Relaxed structures from a DFT study of interstitial Ni at the P core of the Lomer edge dislocation in GaP (F-43m)

They can include metastable forms and reference structures, such as a clean host or a free molecule. Learned potentials proposed many of the starting structures, and made any amorphous part.

The defect in the dipole's cell (Ga280NiP280, charge -1, net moment 1 μB), relaxed in r2SCAN:
561
Lattice="19.1433 -19.3605 -1.9294 19.1434 19.3605 1.9258 0 0 15.4207" pbc="T T T"
Ga 19.191 -17.289 0.002
P 21.202 -15.911 -0.001
P 17.413 -15.825 0.004
Ga 19.664 -11.761 0.001
Ga 23.495 -11.804 -0.002
Ga 15.909 -11.672 0
Ga 12.146 -11.513 -0.001
P 25.491 -10.459 -0.002
P 21.598 -10.381 -0.001
P 10.208 -10.259 -0.001
P 14.076 -10.264 -0.001
P 17.82 -10.336 0
Ga 8.295 -6.417 -0.001
Ga 12.116 -6.417 -0.001
Ga 15.865 -6.313 -0.001
Ga 19.58 -6.224 -0.002
Ga 23.429 -6.215 -0.003
Ga 27.308 -6.159 -0.004
Ga 31.35 -6.179 -0.004
P 10.206 -5.161 -0.001
P 6.462 -5.025 -0.001
P 13.95 -5.025 -0.001
P 17.647 -4.84 -0.002
P 21.451 -4.827 -0.002
P 25.317 -4.768 -0.003
P 29.335 -4.801 -0.004
P 33.371 -4.801 -0.003
Ni 30.406 -2.856 -0.009
Ga 8.999 -1.19 -0.001
Ga 11.418 -1.19 -0.001
Ga 5.336 -0.788 0
Ga 15.083 -0.788 -0.002
Ga 1.495 -0.706 0
Ga 18.935 -0.711 -0.002
Ga 22.817 -0.664 -0.002
Ga 26.764 -0.576 -0.003
Ga 35.92 -0.649 -0.003
Ga 32.135 -0.442 -0.002
P 31.637 -1.909 1.766
P 18.797 -18.637 1.926
Ga 17.603 -14.488 1.938
Ga 21.403 -14.548 1.928
P 23.411 -13.2 1.926
P 19.558 -13.124 1.931
P 15.838 -12.994 1.93
Ga 10.206 -8.969 1.928
Ga 14.065 -8.972 1.927
Ga 17.819 -8.998 1.928
Ga 21.596 -8.995 1.927
Ga 25.477 -9.034 1.931
P 8.273 -7.707 1.927
P 12.139 -7.707 1.927
P 15.942 -7.627 1.927
P 19.684 -7.591 1.927
P 23.525 -7.614 1.927
P 27.403 -7.577 1.931
Ga 10.206 -3.881 1.927
Ga 6.579 -3.716 1.927
Ga 13.833 -3.717 1.927
Ga 17.452 -3.483 1.926
Ga 21.258 -3.452 1.926
Ga 25.156 -3.375 1.93
Ga 33.522 -3.355 1.891
Ga 29.126 -3.285 1.925
P 8.452 -2.427 1.927
P 11.961 -2.428 1.927
P 4.926 -2.126 1.927
P 15.487 -2.126 1.926
P 19.266 -2.062 1.926
P 23.105 -2.027 1.928
P 35.593 -2.018 1.919
P 27.052 -1.926 1.935
Ga 7.866 1.834 1.927
Ga 12.553 1.834 1.927
Ga 3.899 2.019 1.929
Ga 16.525 2.016 1.926
Ga 20.385 2.062 1.926
Ga 24.165 2.127 1.926
Ga 27.714 2.555 1.917
Ga 31.014 2.567 1.929
P 10.21 2.986 1.927
P 6 3.335 1.927
P 14.423 3.332 1.926
P 18.371 3.442 1.926
P 22.187 3.497 1.924
P 25.769 3.759 1.921
P 32.955 3.775 1.928
P 29.358 4.111 1.928
Ga 8.27 7.416 1.927
Ga 12.149 7.416 1.926
Ga 16.068 7.554 1.926
Ga 19.902 7.59 1.926
Ga 23.652 7.685 1.925
Ga 27.415 7.845 1.925
P 10.208 8.88 1.927
P 14.071 8.899 1.926
P 17.966 8.972 1.927
P 21.741 9.021 1.926
P 25.484 9.094 1.925
Ga 23.69 13.048 1.926
Ga 16.122 13.138 1.926
Ga 19.971 13.139 1.926
P 18.1 14.533 1.926
P 21.908 14.519 1.926
Ga 34.597 2.176 1.951
Ga 31.325 -6.115 3.835
P 33.346 -4.753 3.834
Ga 35.873 -0.653 3.849
Ga 31.921 -0.635 3.791
P 34.065 0.816 3.836
P 28.233 1.275 3.845
P 30.472 1.254 3.837
Ga 19.173 -17.295 3.855
P 17.378 -15.853 3.859
P 21.189 -15.915 3.854
Ga 19.663 -11.761 3.857
Ga 23.492 -11.807 3.854
Ga 15.906 -11.673 3.857
Ga 12.144 -11.514 3.857
P 25.488 -10.466 3.855
P 21.597 -10.382 3.855
P 10.207 -10.259 3.856
P 14.074 -10.264 3.856
P 17.818 -10.336 3.855
Ga 8.293 -6.416 3.855
Ga 12.116 -6.416 3.854
Ga 15.866 -6.311 3.854
Ga 19.585 -6.221 3.854
Ga 23.441 -6.21 3.855
Ga 27.367 -6.13 3.855
P 10.205 -5.161 3.854
P 6.459 -5.024 3.855
P 13.951 -5.024 3.854
P 17.65 -4.84 3.853
P 21.459 -4.826 3.853
P 25.339 -4.773 3.854
P 29.33 -4.656 3.855
Ga 8.996 -1.189 3.855
Ga 11.416 -1.189 3.855
Ga 5.327 -0.788 3.855
Ga 15.084 -0.788 3.854
Ga 1.473 -0.707 3.855
Ga 18.936 -0.711 3.855
Ga 22.817 -0.664 3.859
Ga 26.749 -0.572 3.869
P 7.429 0.518 3.855
P 12.985 0.517 3.854
P 3.527 0.672 3.855
P 16.887 0.67 3.854
P 20.76 0.717 3.855
P 24.634 0.799 3.856
Ga 10.21 4.453 3.855
Ga 6.156 4.717 3.856
Ga 14.263 4.715 3.854
Ga 18.161 4.808 3.854
Ga 21.973 4.854 3.854
Ga 25.665 5.081 3.85
Ga 33.044 5.089 3.856
Ga 29.353 5.355 3.854
P 8.251 5.971 3.855
P 12.168 5.97 3.854
P 16.153 6.158 3.854
P 20.014 6.223 3.854
P 23.727 6.359 3.852
P 27.421 6.564 3.854
P 31.283 6.568 3.854
Ga 10.206 10.324 3.854
Ga 14.083 10.324 3.861
Ga 17.963 10.36 3.857
Ga 21.737 10.362 3.854
Ga 25.492 10.387 3.854
P 16.034 11.74 3.858
P 23.614 11.732 3.854
P 12.151 11.773 3.862
P 19.872 11.768 3.854
Ga 18.291 15.915 3.85
Ga 22.101 15.878 3.853
P 20.29 17.302 3.852
P 18.786 -18.643 5.781
Ga 17.598 -14.497 5.781
Ga 21.399 -14.548 5.781
P 23.408 -13.201 5.781
P 19.553 -13.126 5.781
P 15.835 -13 5.782
Ga 10.205 -8.967 5.782
Ga 14.064 -8.97 5.782
Ga 17.82 -8.996 5.782
Ga 21.598 -8.993 5.781
Ga 25.48 -9.03 5.778
Ga 29.351 -9.029 5.776
P 8.271 -7.706 5.782
P 12.138 -7.705 5.782
P 15.943 -7.626 5.782
P 19.686 -7.59 5.781
P 23.528 -7.613 5.781
P 27.406 -7.574 5.777
Ga 10.204 -3.881 5.782
Ga 6.574 -3.715 5.782
Ga 13.834 -3.716 5.782
Ga 17.46 -3.482 5.781
Ga 21.279 -3.45 5.781
Ga 25.218 -3.371 5.782
Ga 33.463 -3.369 5.774
Ga 29.347 -3.233 5.802
P 8.449 -2.428 5.782
P 11.96 -2.428 5.782
P 4.917 -2.127 5.782
P 15.491 -2.127 5.781
P 19.277 -2.063 5.781
P 23.136 -2.032 5.782
P 35.549 -2.027 5.774
P 27.143 -1.93 5.782
P 31.528 -1.937 5.765
Ga 7.86 1.833 5.783
Ga 12.552 1.834 5.782
Ga 3.889 2.017 5.784
Ga 16.524 2.016 5.782
Ga 20.383 2.063 5.782
Ga 24.163 2.126 5.783
Ga 34.546 2.12 5.769
Ga 31.009 2.54 5.765
Ga 27.704 2.558 5.773
P 10.208 2.986 5.782
P 5.994 3.333 5.783
P 14.422 3.332 5.783
P 18.369 3.443 5.782
P 22.185 3.499 5.785
P 25.762 3.763 5.78
P 32.944 3.759 5.778
P 29.361 4.098 5.775
Ga 8.27 7.415 5.783
Ga 12.147 7.415 5.782
Ga 16.068 7.552 5.784
Ga 19.902 7.59 5.782
Ga 23.653 7.685 5.78
Ga 27.415 7.844 5.783
P 10.207 8.88 5.782
P 14.071 8.895 5.786
P 17.966 8.971 5.784
P 21.741 9.021 5.781
P 25.484 9.093 5.782
Ga 23.686 13.049 5.781
Ga 19.963 13.141 5.781
Ga 16.102 13.161 5.777
P 18.09 14.538 5.778
P 21.902 14.52 5.781
Ga 19.172 -17.296 7.707
P 17.377 -15.854 7.703
P 21.189 -15.916 7.707
Ga 19.664 -11.761 7.706
Ga 23.494 -11.804 7.707
Ga 15.906 -11.673 7.706
Ga 12.144 -11.514 7.707
P 25.491 -10.459 7.707
P 21.597 -10.381 7.707
P 10.206 -10.259 7.708
P 14.074 -10.264 7.708
P 17.818 -10.336 7.707
Ga 8.292 -6.415 7.71
Ga 12.116 -6.415 7.709
Ga 15.868 -6.311 7.709
Ga 19.589 -6.22 7.708
Ga 23.448 -6.206 7.707
Ga 27.373 -6.145 7.707
Ga 31.318 -6.135 7.707
P 10.204 -5.16 7.71
P 6.457 -5.024 7.71
P 13.951 -5.024 7.709
P 17.652 -4.84 7.708
P 21.464 -4.827 7.708
P 25.352 -4.775 7.707
P 33.338 -4.769 7.707
P 29.337 -4.701 7.707
Ga 8.994 -1.189 7.709
Ga 11.415 -1.189 7.71
Ga 5.322 -0.789 7.71
Ga 15.085 -0.789 7.709
Ga 1.464 -0.711 7.71
Ga 18.94 -0.712 7.709
Ga 22.826 -0.668 7.708
Ga 35.86 -0.669 7.707
Ga 26.775 -0.578 7.707
Ga 31.913 -0.592 7.707
P 7.425 0.516 7.71
P 12.985 0.516 7.709
P 3.519 0.669 7.71
P 16.889 0.668 7.708
P 20.763 0.715 7.708
P 24.647 0.789 7.708
P 34.045 0.794 7.707
P 28.231 1.287 7.708
P 30.472 1.283 7.707
Ga 10.209 4.453 7.71
Ga 6.154 4.717 7.71
Ga 14.262 4.717 7.71
Ga 18.16 4.81 7.71
Ga 21.968 4.859 7.709
Ga 25.663 5.083 7.708
Ga 33.042 5.077 7.707
Ga 29.358 5.34 7.707
P 8.25 5.971 7.711
P 12.166 5.972 7.711
P 16.151 6.159 7.712
P 20.011 6.226 7.71
P 23.725 6.361 7.709
P 27.427 6.557 7.708
P 31.284 6.561 7.707
Ga 14.072 10.34 7.705
Ga 17.956 10.367 7.708
Ga 21.734 10.363 7.709
Ga 25.489 10.389 7.708
P 23.611 11.733 7.709
P 12.14 11.803 7.699
P 16.025 11.754 7.707
P 19.868 11.77 7.709
Ga 18.263 15.915 7.707
Ga 22.088 15.879 7.708
P 20.271 17.299 7.707
P 18.797 -18.638 9.636
Ga 17.602 -14.489 9.624
Ga 21.403 -14.548 9.632
P 23.41 -13.2 9.633
P 19.557 -13.124 9.631
P 15.838 -12.994 9.633
Ga 10.206 -8.969 9.636
Ga 14.065 -8.972 9.635
Ga 17.82 -8.997 9.635
Ga 21.598 -8.994 9.634
Ga 25.479 -9.031 9.636
Ga 29.351 -9.029 9.638
P 8.272 -7.707 9.637
P 12.139 -7.706 9.636
P 15.943 -7.627 9.636
P 19.685 -7.59 9.635
P 23.527 -7.613 9.633
P 27.405 -7.575 9.637
Ga 10.204 -3.881 9.637
Ga 6.574 -3.716 9.637
Ga 13.834 -3.716 9.637
Ga 17.46 -3.482 9.636
Ga 21.279 -3.451 9.635
Ga 25.218 -3.371 9.632
Ga 33.464 -3.369 9.641
Ga 29.347 -3.234 9.612
P 8.449 -2.428 9.637
P 11.96 -2.428 9.637
P 4.917 -2.127 9.638
P 15.491 -2.127 9.636
P 19.277 -2.063 9.636
P 23.136 -2.033 9.634
P 35.549 -2.027 9.639
P 27.143 -1.93 9.632
Ga 7.86 1.833 9.636
Ga 12.552 1.833 9.636
Ga 3.889 2.016 9.637
Ga 16.524 2.015 9.636
Ga 20.384 2.062 9.635
Ga 24.163 2.125 9.634
Ga 34.545 2.119 9.644
Ga 31.008 2.541 9.649
Ga 27.705 2.558 9.643
P 10.208 2.985 9.636
P 5.994 3.332 9.636
P 14.421 3.331 9.636
P 18.37 3.441 9.636
P 22.185 3.498 9.633
P 25.762 3.762 9.636
P 32.944 3.759 9.637
P 29.361 4.099 9.64
Ga 8.271 7.42 9.636
Ga 12.147 7.421 9.636
Ga 16.063 7.56 9.637
Ga 19.898 7.594 9.637
Ga 23.651 7.685 9.636
Ga 27.414 7.844 9.633
P 10.209 8.888 9.636
P 14.065 8.91 9.636
P 17.962 8.977 9.637
P 21.739 9.022 9.636
P 25.483 9.093 9.634
Ga 19.959 13.143 9.636
Ga 23.684 13.05 9.636
Ga 16.1 13.159 9.636
P 18.084 14.538 9.636
P 21.898 14.521 9.636
P 31.529 -1.937 9.65
Ga 26.748 -0.571 11.545
Ga 19.19 -17.289 11.56
P 21.202 -15.91 11.562
P 17.412 -15.826 11.558
Ga 19.664 -11.761 11.56
Ga 23.493 -11.807 11.561
Ga 15.909 -11.672 11.562
Ga 12.146 -11.513 11.564
P 25.488 -10.466 11.56
P 21.597 -10.382 11.56
P 10.207 -10.259 11.564
P 14.076 -10.264 11.563
P 17.82 -10.336 11.562
Ga 8.294 -6.417 11.564
Ga 12.116 -6.417 11.564
Ga 15.866 -6.312 11.563
Ga 19.585 -6.222 11.562
Ga 23.44 -6.211 11.56
Ga 27.365 -6.132 11.558
Ga 31.325 -6.115 11.579
P 10.205 -5.161 11.564
P 6.459 -5.025 11.564
P 13.951 -5.025 11.564
P 17.65 -4.84 11.563
P 21.458 -4.827 11.563
P 25.338 -4.774 11.56
P 33.346 -4.754 11.581
P 29.329 -4.659 11.557
Ga 8.995 -1.189 11.564
Ga 11.416 -1.189 11.564
Ga 5.327 -0.788 11.565
Ga 15.084 -0.789 11.563
Ga 1.473 -0.708 11.566
Ga 18.936 -0.711 11.562
Ga 22.816 -0.664 11.558
Ga 35.873 -0.653 11.565
Ga 31.92 -0.634 11.623
P 7.429 0.517 11.565
P 12.984 0.517 11.564
P 3.527 0.672 11.566
P 16.887 0.669 11.563
P 20.759 0.716 11.562
P 24.634 0.799 11.56
P 34.064 0.814 11.578
P 28.233 1.275 11.571
P 30.472 1.255 11.577
Ga 10.21 4.453 11.563
Ga 6.156 4.717 11.563
Ga 14.263 4.716 11.563
Ga 18.161 4.809 11.562
Ga 21.973 4.854 11.563
Ga 25.665 5.081 11.565
Ga 33.044 5.089 11.559
Ga 29.353 5.355 11.561
P 8.251 5.971 11.562
P 12.167 5.971 11.562
P 16.152 6.158 11.561
P 20.014 6.223 11.562
P 23.726 6.359 11.564
P 27.421 6.564 11.561
P 31.283 6.568 11.561
Ga 14.072 10.34 11.568
Ga 17.955 10.368 11.565
Ga 21.733 10.364 11.563
Ga 25.491 10.387 11.562
P 23.612 11.733 11.562
P 12.14 11.802 11.574
P 16.024 11.754 11.567
P 19.867 11.771 11.564
Ga 18.264 15.915 11.566
Ga 22.088 15.879 11.564
P 20.271 17.299 11.565
P 18.828 -18.63 13.491
Ga 17.611 -14.481 13.491
Ga 21.406 -14.546 13.491
P 23.413 -13.198 13.491
P 19.564 -13.118 13.491
P 15.842 -12.992 13.492
Ga 10.206 -8.969 13.492
Ga 14.065 -8.972 13.491
Ga 17.82 -8.999 13.491
Ga 21.596 -8.997 13.49
Ga 25.477 -9.035 13.484
P 8.273 -7.707 13.492
P 12.139 -7.707 13.492
P 15.943 -7.627 13.491
P 19.684 -7.591 13.49
P 23.525 -7.615 13.488
P 27.402 -7.578 13.483
Ga 10.206 -3.882 13.492
Ga 6.58 -3.717 13.492
Ga 13.833 -3.717 13.492
Ga 17.452 -3.483 13.491
Ga 21.257 -3.453 13.49
Ga 25.153 -3.376 13.484
Ga 33.525 -3.355 13.524
Ga 29.119 -3.289 13.486
P 8.452 -2.428 13.492
P 11.961 -2.429 13.492
P 4.926 -2.126 13.493
P 15.487 -2.126 13.491
P 19.265 -2.062 13.491
P 23.103 -2.027 13.488
P 35.595 -2.018 13.496
P 27.048 -1.926 13.479
Ga 7.866 1.835 13.492
Ga 12.553 1.834 13.491
Ga 3.899 2.019 13.491
Ga 16.525 2.016 13.491
Ga 20.384 2.063 13.49
Ga 24.165 2.126 13.491
Ga 34.595 2.175 13.464
Ga 27.713 2.555 13.499
Ga 31.014 2.567 13.485
P 10.21 2.987 13.491
P 6 3.335 13.492
P 14.422 3.332 13.491
P 18.37 3.442 13.491
P 22.187 3.497 13.493
P 25.768 3.759 13.494
P 32.955 3.775 13.487
P 29.357 4.111 13.487
Ga 8.271 7.414 13.491
Ga 12.147 7.415 13.491
Ga 16.068 7.552 13.489
Ga 19.902 7.59 13.489
Ga 23.652 7.685 13.491
Ga 27.415 7.845 13.49
P 10.207 8.879 13.491
P 14.071 8.894 13.487
P 17.966 8.971 13.488
P 21.741 9.021 13.49
P 25.484 9.094 13.49
Ga 23.686 13.049 13.49
Ga 19.963 13.141 13.492
Ga 16.102 13.161 13.496
P 18.091 14.538 13.495
P 21.902 14.52 13.491
P 31.643 -1.906 13.649
P 7.435 0.519 15.42
P 12.985 0.517 15.419
P 3.54 0.674 15.421
P 16.887 0.67 15.419
P 20.759 0.717 15.419
P 24.642 0.793 15.419
P 34.186 0.901 15.419
P 28.261 1.265 15.418
P 30.512 1.301 15.418
Ga 10.211 4.453 15.42
Ga 6.158 4.718 15.42
Ga 14.264 4.716 15.419
Ga 18.162 4.809 15.419
Ga 21.97 4.857 15.419
Ga 25.664 5.084 15.418
Ga 33.049 5.089 15.418
Ga 29.357 5.353 15.418
P 8.252 5.971 15.42
P 12.168 5.97 15.419
P 16.153 6.158 15.419
P 20.012 6.226 15.418
P 23.725 6.361 15.418
P 27.424 6.563 15.418
P 31.286 6.568 15.418
Ga 10.206 10.323 15.419
Ga 14.083 10.323 15.412
Ga 17.963 10.359 15.416
Ga 21.737 10.362 15.418
Ga 25.492 10.388 15.418
P 16.035 11.74 15.415
P 23.614 11.732 15.418
P 12.151 11.773 15.41
P 19.872 11.768 15.418
Ga 18.293 15.915 15.422
Ga 22.102 15.878 15.419
P 20.291 17.302 15.421
